crystal, symmetry, method, incompressibility [GPa]
HfTi3Ru4, R-3m, r2SCAN, 223
Sr3Ag4Ga4, Immm, r2SCAN, 50